Zr2CuAl5 (space group Pbam), Ta substituting for Zr, 1 in 8 by DFT-LDA => density of states within about 0.4 eV of the Fermi level 0.279 states/eV per atom
Sc₄SbBi₃ (space group P2/c), substitutional lead on the scandium site (next to 5 Bi and 1 Sb), with 4.17% lead by DFT-LDA => density of states within about 0.4 eV of the Fermi level 0.230 states/eV per atom
Sr₃Rh₂Zn (space group R-3c) by DFT (PBEsol) (remark: doubtful: the average over energy may be far from the value at the Fermi level itself, and can even change the other way) => density of states within about 0.4 eV of the Fermi level 0.453 states/eV per atom
Ba2Au4Sn3Sb (space group C222), In substituting for Au (site 1 of 3), 1 in 12 by DFT (PBEsol) => density of states within about 0.4 eV of the Fermi level 0.398 states/eV per atom
AlFe₉Si₆ (space group Amm2), near pair by HSE06 hybrid DFT => density of states within about 0.4 eV of the Fermi level 0.224 states/eV per atom, spin polarisation near the Fermi level -26.33 %, largest spin moment on one atom 2.710 μB
Ag₄AlGa₃Te₈ (space group Cm) by DFT (PBEsol) => density of states within about 0.4 eV of the Fermi level 0.137 states/eV per atom, energy of mixing from AgAlTe2 and AgGaTe2 in the Pmn21 structure -0.053 meV/atom
Cu₂In (space group Cmcm), neutral copper monovacancy, 36-atom simulation cell by HSE06 hybrid DFT => density of states within about 0.4 eV of the Fermi level 0.226 states/eV per atom
CaZnSi (space group P6₃/mmc), neutral zinc monovacancy, 24-atom simulation cell by r2SCAN meta-GGA => density of states within about 0.4 eV of the Fermi level 0.219 states/eV per atom